VTiO4(100) in P-42_1m (9.1 Å slab) was studied in GGA-PBEsol, where its surface energy equals 0.71 J/m2.

Within GGA-PBE, the point defect B_C (site 3 of 4) in Ge3C2 in Cm (x_B = 25%) is found to have a lattice constant a of 18.41 Å, a lattice constant b of 3.157 Å, a lattice constant c of 5.156 Å, a mean distance from the doped site to its 2 nearest neighbours of 1.790 Å and a change in volume per atom of 2.000 %.

TiNbO4 in Cmmm was studied in r²SCAN, where its volume equals 11.1 Å³/atom.

Within r²SCAN+D3(BJ), a slab model of the (100) surface of PdHf2 (thickness ≈ 8 Å) is found to have a work function of 3.66 eV.

Within vdW-DF-C09, a (0001) film of Co (about 14 Å thick, with Ni for the outermost Co) is found to have a density of states within about 0.2 eV of the Fermi level of 1.111 states/eV per atom, a spin polarisation near the Fermi level of -70.18 % and a largest spin moment on one atom of 1.629 μB.

A 2D slab of BiNaCl4 in C2/m (thickness of 2 layers) was studied in r²SCAN, where its electron affinity equals 4.70 eV.

The (100) surface of Pt2GeSi in Pmn21 (3.7 Å film) was studied in PET-OMAD-S (machine-learned potential), where its surface energy equals 1.16 J/m2.

Within r²SCAN, Mo5W3N8 in Pm is found to have a density of states within about 0.4 eV of the Fermi level of 0.371 states/eV per atom.